Calculated properties

- YbCuAl2 (space group R-3m, rhombohedral): r2SCAN g(EF) 0.67 per eV per atom
- EuCrTeO6 (space group P-31c): HSE06 calculated band gap 1.79 eV